compound & system & functional & remark & result \\
\hline
N DB with two Si back bonds and one Ga back bond near the Si$_3$N$_4$/GaN interfaces on the polar faces & 1.1 Å into the amorphous Si3N4 from interface 1, the Ga face, (0001), of GaN against Si3N4, total charge 0, reaction: N-H + H′2 → N-H′ + HH′ & HISS + transition-state theory with a kT/h prefactor & one path at one site in one model; not checked against measurements & common logarithm of the forward rate coefficient in s⁻¹, with zero-point correction, at 125 °C -25.8; common logarithm of the forward rate coefficient in s⁻¹, with zero-point correction, at 400 °C -9.7; log10 k_−1 (k_−1 in s⁻¹, reverse step, ZPE-corrected) at 125 °C -25.8; log10 k_−1 (k_−1 in s⁻¹, reverse step, ZPE-corrected) at 400 °C -9.7 \\
near-interface V_O, monoclinic HfO$_2$(001) on amorphous SiO$_2$ & 2.2 Å into the amorphous SiO2 from interface 1, total charge 0, reaction: Si-Si + H2O → Si-OH + H-Si & RPBE + transition-state theory with a kT/h prefactor & one path at one site in one model; a route with other bond changes is lower; an end point may not be fully relaxed; may include a change elsewhere in the stack; not checked against measurements & common logarithm of the forward rate coefficient in s⁻¹, with zero-point correction, at 125 °C -6.9; common logarithm of the forward rate coefficient in s⁻¹, with zero-point correction, at 400 °C 1.4; log10 k_−1 (k_−1 in s⁻¹, reverse step, ZPE-corrected) at 125 °C -17.5; log10 k_−1 (k_−1 in s⁻¹, reverse step, ZPE-corrected) at 400 °C -4.9 \\
normal Si-Si bond near the interface between SiO$_2$ and Si$_{0.75}$Ge$_{0.25}$(001) strained to the Si lattice constant & 1.6 Å into the Si0.75Ge0.25 from interface 1, total charge 0, reaction: Si-Si + HCl → Si-Cl + H-Si & HSE06 + transition-state theory with a kT/h prefactor & one path at one site in one model; more than one step, with one saddle converged; not checked against measurements & common logarithm of the forward rate coefficient in s⁻¹, with zero-point correction, at 125 °C -4.8; common logarithm of the forward rate coefficient in s⁻¹, with zero-point correction, at 400 °C 2.7; log10 k_−1 (k_−1 in s⁻¹, reverse step, ZPE-corrected) at 125 °C 1.5; log10 k_−1 (k_−1 in s⁻¹, reverse step, ZPE-corrected) at 400 °C 6.4 \\
C dangling bond back-bonded to three Si atoms near the interface of SiO$_2$ on the polar faces of 4H-SiC (model 2) & 0.8 Å into the 4H-SiC from interface 2, the C face, (000-1), of 4H-SiC against SiO2, total charge 0, reaction: C• + H2 → C-H + H & RPBE + transition-state theory with a kT/h prefactor & one path at one site in one model; the same calculation in HSE06 missed its lab check & common logarithm of the forward rate coefficient in s⁻¹, with zero-point correction, at 125 °C 8.3; common logarithm of the forward rate coefficient in s⁻¹, with zero-point correction, at 400 °C 10.4; log10 k_−1 (k_−1 in s⁻¹, reverse step, ZPE-corrected) at 125 °C 10.2; log10 k_−1 (k_−1 in s⁻¹, reverse step, ZPE-corrected) at 400 °C 11.6 \\
a regular As-As bond near the interface of Al2O3 on As-terminated In0.5Ga0.5As(001) & 1.2 Å into the In0.5Ga0.5As from interface 1, the upper As-terminated (001) face of In0.5Ga0.5As against Al2O3, total charge 0, reaction: among the atoms of As-As + HF, a step that breaks As-As, Al-O and F-H and forms As-As, As-H, Al-F and Al-F & r2SCAN+rVV10 + transition-state theory with a kT/h prefactor & one path at one site in one model; a more direct path may be much lower; an end point may not be fully relaxed; the path dips below its start; not checked against measurements & common logarithm of the forward rate coefficient in s⁻¹, with zero-point correction, at 125 °C 9.5; common logarithm of the forward rate coefficient in s⁻¹, with zero-point correction, at 400 °C 11.1 \\
missing O atom near the interface of a SiO$_2$ film on GaN(1$\bar{1}$00) & 0.7 Å into the amorphous SiO2 from interface 1, total charge +1, reaction: H in the O vacancy → the vacancy + H on a nearby anion & r2SCAN + transition-state theory with a kT/h prefactor & one path at one site in one model; not checked against measurements & common logarithm of the forward rate coefficient in s⁻¹, with zero-point correction, at 125 °C -3.9; common logarithm of the forward rate coefficient in s⁻¹, with zero-point correction, at 400 °C 3.2; log10 k_−1 (k_−1 in s⁻¹, reverse step, ZPE-corrected) at 125 °C 10.6; log10 k_−1 (k_−1 in s⁻¹, reverse step, ZPE-corrected) at 400 °C 11.8 \\
a Si dangling bond (backed by three Si) near the interface of Al2O3 on Si(001) & 0.9 Å into the Si from interface 1, the upper (001) face of Si against Al2O3, total charge 0, reaction: Si-H + HF → Si-F + H2 & r2SCAN + transition-state theory with a kT/h prefactor & one path at one site in one model; the bonds that change differ from those named; not checked against measurements & common logarithm of the forward rate coefficient in s⁻¹, with zero-point correction, at 125 °C -8.9; common logarithm of the forward rate coefficient in s⁻¹, with zero-point correction, at 400 °C 0.2; log10 k_−1 (k_−1 in s⁻¹, reverse step, ZPE-corrected) at 125 °C -10.0; log10 k_−1 (k_−1 in s⁻¹, reverse step, ZPE-corrected) at 400 °C -0.4 \\
a Si dangling bond (backed by three N) near the interface of Si3N4 on the polar faces of Al0.25Ga0.75N & 5.1 Å into the amorphous Si3N4 from interface 2, the N face, (000-1), of Al0.25Ga0.75N against Si3N4, total charge +1, reaction: Si-H + H on an anion → bare Si + H2 & HISS + transition-state theory with a kT/h prefactor & one path at one site in one model; the H2 is bound to the site; the reactants have a lower arrangement; not checked against measurements & common logarithm of the forward rate coefficient in s⁻¹, with zero-point correction, at 125 °C -11.0; common logarithm of the forward rate coefficient in s⁻¹, with zero-point correction, at 400 °C -1.0 \\
a regular Si-Si bond near the interface of SiO2 on relaxed Si0.25Ge0.75(001) & 0.7 Å into the Si0.25Ge0.75 from interface 2, total charge 0, reaction: Si-Si + H2 → Si-H + H-Si & r2SCAN + transition-state theory with a kT/h prefactor & one path at one site in one model; a route with other bond changes is lower; not checked against measurements & common logarithm of the forward rate coefficient in s⁻¹, with zero-point correction, at 125 °C -6.0; common logarithm of the forward rate coefficient in s⁻¹, with zero-point correction, at 400 °C 2.0; log10 k_−1 (k_−1 in s⁻¹, reverse step, ZPE-corrected) at 125 °C -10.8; log10 k_−1 (k_−1 in s⁻¹, reverse step, ZPE-corrected) at 400 °C -0.9 \\
oxygen vacancy near the a-SiO$_2$/a-InGaZnO$_4$ interface (model 2) & 2.1 Å into the amorphous InGaZnO4 from interface 2, total charge +2, reaction: H in the O vacancy + H on a nearby anion → the vacancy + H2 & r2SCAN + transition-state theory with a kT/h prefactor & one path at one site in one model; not checked against measurements & common logarithm of the forward rate coefficient in s⁻¹, with zero-point correction, at 125 °C 2.5; common logarithm of the forward rate coefficient in s⁻¹, with zero-point correction, at 400 °C 7.0 \\
oxygen atom at a regular site near the amorphous HfO$_2$/amorphous In$_3$GaZn$_2$O$_8$ interface & 1.6 Å into the amorphous In3GaZn2O8 from interface 2, total charge +1, reaction: O-H → H on another O, sought towards the channel's middle & r2SCAN + transition-state theory with a kT/h prefactor & one path at one site in one model; the reactants have a lower arrangement; not checked against measurements & common logarithm of the forward rate coefficient in s⁻¹, with zero-point correction, at 125 °C 9.8; common logarithm of the forward rate coefficient in s⁻¹, with zero-point correction, at 400 °C 11.3 \\
threefold-coordinated Si with two O and one Si neighbours and an unpaired dangling bond, near the SiO$_2$/Si(001) interface (model 2) & 0.9 Å into the amorphous SiO2 from interface 1, total charge 0, reaction: Si-H → bare Si + H on a nearby anion & r2SCAN + transition-state theory with a kT/h prefactor & one path at one site in one model; a route with other bond changes is lower; the same calculation in HSE06 missed its lab check & common logarithm of the forward rate coefficient in s⁻¹, with zero-point correction, at 125 °C -30.8; common logarithm of the forward rate coefficient in s⁻¹, with zero-point correction, at 400 °C -12.7; log10 k_−1 (k_−1 in s⁻¹, reverse step, ZPE-corrected) at 125 °C 3.1; log10 k_−1 (k_−1 in s⁻¹, reverse step, ZPE-corrected) at 400 °C 7.3 \\